Simulation summary

cubic La6Al2CO (Fm-3m) by r2SCAN → ρ 5.641 g/cc, avg. NN distance r_NN 2.769 Å, cell parameter a 10.25 Å, average distance from C to its 6 nearest neighbors 2.552 Å, average distance from O to its 6 nearest neighbors 2.574 Å
monoclinic NbTa2W3 (P2/m) by r2SCAN → ρ 16.61 g/cc, avg. NN distance r_NN 2.779 Å, cell parameter a 2.806 Å, length of lattice vector b 4.533 Å, length of lattice vector c 7.910 Å, conventional-cell β 90.23 degrees
ZrHfNb2N4 (P3m1) by r2SCAN → ρ 9.466 g/cc, avg. NN distance r_NN 2.220 Å, cell parameter a 3.064 Å, length of lattice vector c 11.04 Å, ⟨d⟩ from the Hf site to its 6 NNs 2.242 Å
hexagonal Ti6Ge2Si (P-62m) by PBEsol → ρ 5.416 g/cc, avg. NN distance r_NN 2.578 Å, cell parameter a 6.852 Å, length of lattice vector c 3.473 Å, average distance from the Ti site to its first coordination shell 2.847 Å
monoclinic GaSe (C2/m) by r2SCAN+D3(BJ) → ρ 4.996 g/cc, avg. NN distance r_NN 2.436 Å, cell parameter a 16.62 Å, length of lattice vector b 3.760 Å, length of lattice vector c 9.823 Å, conventional-cell β 104.9 degrees [experimental value: GaSe (hexagonal, layered): density = 5.03 g/cm³]
orthorhombic Hg4BeSe4Te (Imm2) by r2SCAN → ρ 7.457 g/cc, avg. NN distance r_NN 2.590 Å, cell parameter a 4.220 Å, length of lattice vector b 4.259 Å, length of lattice vector c 31.10 Å, ⟨d⟩ from the Be site to its 4 NNs 2.432 Å
trigonal Cd2BeSSe2 (P3m1) by r2SCAN → ρ 4.960 g/cc, avg. NN distance r_NN 2.378 Å, cell parameter a 4.031 Å, length of lattice vector c 10.09 Å, ⟨d⟩ from the Be site to its 4 NNs 2.329 Å
orthorhombic TiSnTe4 (P222_1) by r2SCAN → ρ 5.949 g/cc, avg. NN distance r_NN 2.802 Å, cell parameter a 6.999 Å, length of lattice vector b 8.591 Å, length of lattice vector c 6.286 Å, ⟨d⟩ from the Te site to its 2 NNs 2.795 Å
Zr2Mo3Al (R-3m) by r2SCAN → ρ 7.678 g/cc, avg. NN distance r_NN 2.789 Å, cell parameter a 5.231 Å, length of lattice vector c 13.62 Å, ⟨d⟩ from the Mo site to its 12 NNs 2.901 Å
Mg4PdAu3Al2 (C2) by r2SCAN → ρ 7.674 g/cc, avg. NN distance r_NN 2.632 Å, cell parameter a 8.912 Å, conventional-cell β 117.8 degrees, average distance from Pd to its 10 nearest neighbors 2.762 Å, average distance from Au to its 10 nearest neighbors 2.801 Å
tetragonal CuGa2Te4 (P-42m) by r2SCAN → ρ 5.729 g/cc, avg. NN distance r_NN 2.593 Å, cell parameter a 5.753 Å, length of lattice vector c 6.248 Å, ⟨d⟩ from the Cu site to its 4 NNs 2.578 Å
rhombohedral CdSiF6 (R-3) by r2SCAN → ρ 4.285 g/cc, avg. NN distance r_NN 1.761 Å, cell parameter a 5.008 Å, length of lattice vector c 13.62 Å, ⟨d⟩ from the Cd site to its 6 NNs 2.234 Å
BaScSi (P4/nmm) by r2SCAN → ρ 3.992 g/cc, avg. NN distance r_NN 2.996 Å, cell parameter a 4.853 Å, length of lattice vector c 7.432 Å, ⟨d⟩ from the Si site to its 4 NNs 2.763 Å
Hf2Nb3V3S12 (P1) by HSE06 → ρ 4.789 g/cc, avg. NN distance r_NN 2.372 Å, cell parameter a 7.639 Å, length of lattice vector b 7.706 Å, length of lattice vector c 7.743 Å, average distance from Nb to its 9 nearest neighbors 2.686 Å
trigonal Pt3Ge2 (P-3m1) by PBEsol → ρ 14.45 g/cc, avg. NN distance r_NN 2.515 Å, cell parameter a 4.209 Å, length of lattice vector c 5.472 Å, average distance from the Pt site to its first coordination shell 2.870 Å
fluorite-type NiSi2, +2.25% equibiaxial strain in (110) by r2SCAN → ρ 4.756 g/cc, avg. NN distance r_NN 2.339 Å, shortest Si–neighbor distance in the first coordination shell 2.339 Å, distance from Si to its farthest first-shell neighbor 2.369 Å, lattice strain perpendicular to the (110) planes -1.679 % [experimental value: unstrained NiSi2 (C1, Fm-3m): density = 4.859 g/cm³ (X-ray)]